At the r2SCAN level, the beryllium manganese fluoride BeMnF6 in P21/c, no. 14 shows a volume of 12.5 Å³/atom.
According to r2SCAN+rVV10, the bismuth ruthenium tantalum oxide BiRuTaO7 in P63mc, no. 186 has a highest magnetic moment on any atom of 0.69 μ_B, a μ_0M_s of 0.00 T and an energetic preference for ferromagnetism over the lowest-lying alternative ordering of -7 meV per magnetic atom.
At the r2SCAN+rVV10 level, Sn2MoO4 in Pbcn shows a formation enthalpy of -1.62 eV per atom.
According to r2SCAN, the (113) surface of Ti2CrGa5 in P4/mmm has a surface energy per unit area of 1.25 J m⁻².
At the r2SCAN+rVV10 level, the calcium platinum oxide CaPtO3 in Pnma, no. 62 (NSP calculation) shows a mass density of 8.21 g/cm^3 and an E_coh of 5.17 eV per atom.
According to r2SCAN, Na2NiAlO4 in Imma has a modulus of rigidity (G) of 105 GPa and an E of 256 GPa.
At the r2SCAN+rVV10 level, the copper telluride Cu2Te3 in P21/m, no. 11 (NSP calculation) shows a mass density of 6.76 g/cm^3, an E_coh of 3.18 eV per atom and a N(EF) of 0.257 per eV per atom.
According to r2SCAN, Mg2NF in P-3m1 has a mass density of 2.82 g/cm^3 and an E_coh of 4.10 eV per atom. In the lab, Mg2NF (tetragonal, I41/amd) shows a density of 3.07 g/cm³ (X-ray density, powder X-ray diffraction).
According to r2SCAN, a (001)-oriented GaZnMn6Nb6Si4 surface in Pmm2, no. 25 has a surface energy per unit area of 2.34 J m⁻².
According to r2SCAN+U, Zr2FeMnO5N in P31m, no. 157 has a formation enthalpy of -2.63 eV per atom.
At the r2SCAN level, the palladium arsenide PdAs4 in P21/c, no. 14 shows a formation enthalpy of -0.16 eV per atom.
According to r2SCAN, the (210) surface of Ca21Bi8Br18 in Fm-3m (remark: perhaps lowered by a distortion) has a surface energy per unit area of 0.42 J m⁻².
According to r2SCAN, the barium silver oxide Ba2Ag4O3 in Cmmm, no. 65 has a net spin moment of 0.00 μB per atom.
At the r2SCAN level, the lead palladium selenide PbPdSe in P213, no. 198 shows a modulus of rigidity (G) of 28 GPa and an E of 75 GPa.
At the r2SCAN+rVV10 level, CdInBiTe in Cmmm shows a formation enthalpy of -0.16 eV per atom.
At the r2SCAN+U level, vanadium monoxide in P63/mmc, no. 194 shows a highest magnetic moment on any atom of 2.11 μ_B, a μ_0M_s of 0.00 T and an energetic preference for ferromagnetism over the lowest-lying alternative ordering of -507.6 meV per magnetic atom.
According to r2SCAN+rVV10, Sn2InCuSiN4 in R3m, no. 160 has a net spin moment of 0.00 μB per atom.
According to r2SCAN, Hf3BN5 in Pbam, no. 55 has a formation enthalpy of -1.69 eV per atom.
At the r2SCAN+rVV10 level, Zn2GaO6N in P21/c, no. 14 shows a calculated minimum direct band gap of 3.03 eV.
At the G0W0@r2SCAN, before the exciton level, C42H22O2N6S8 in P-1, no. 2 shows a calculated Eg (G0W0, no excitonic correction) of 1.90 eV.
At the r2SCAN+U+rVV10 level, Ni3Si4O12 in P-1 shows a modulus of rigidity (G) of 38 GPa and an E of 92 GPa.
At the r2SCAN level, SrAg2SnO4 in P2/c shows a mass density of 6.14 g/cm^3, a formation energy with respect to competing phases of 48 meV atom⁻¹ and an E_coh of 4.33 eV per atom.
According to r2SCAN+rVV10, the gold niobium selenide AuNbSe4 in C2/m, no. 12 has a mass density of 7.13 g/cm^3, a formation energy with respect to competing phases of 32 meV atom⁻¹, an E_coh of 4.10 eV per atom and a N(EF) of 0.06 per eV per atom.
At the G0W0@HSE06 level, the magnesium iron vanadium oxide MgFeVO4 in Imma, no. 74 (start: HSE06) shows a G₀W₀(HSE06) fundamental gap of 2.46 eV, a smallest same-spin direct gap from G0W0 on top of HSE06 of 2.52 eV, an exchange splitting of the conduction band minimum from G0W0 on top of HSE06 of 1.20 eV and an energy separation between spin-up and spin-down valence band maxima from one-shot GW on HSE06 of 2.21 eV.
At the derived from diffusion Monte Carlo on cohesion (with LDA's fixed nodes) and from the RPA on formation and cohesion (on r2SCAN's orbitals) level, Mg4CN4 in Pnma, no. 62 shows a RPA underestimation of the cohesive energy of 0.17 eV per atom.
According to RPBE against the same mixture relaxed again, the hafnium tungsten carbide HfW4C5 in R3m, no. 160 (compare: mixture) has an energy above the competing-phase mixture (RPBE) of 93 meV atom⁻¹.
At the r2SCAN level, the calcium vanadium phosphide Ca5VP4 in P1, no. 1 shows a highest magnetic moment on any atom of 2.04 μ_B, a μ_0M_s of 0.00 T and an energetic preference for ferromagnetism over the lowest-lying alternative ordering of -3 meV per magnetic atom.
According to r2SCAN, the yttrium gallium nitride Y4GaN5 in P2/m, no. 10 has a net spin moment of 0.00 μB per atom.
According to r2SCAN, Ti2MoCr in P21/m has a formation enthalpy of -0.01 eV per atom.
According to r2SCAN, the zinc beryllium nitride ZnBe2N2 in R3m, no. 160 has a calculated energy gap of 2.70 eV.
According to r2SCAN, the (101) surface of Cr2P in Pnma has a WF of 4.25 eV.
At the r2SCAN level, BaZr4Si2 in P-1 shows a volume of 26.1 Å³/atom.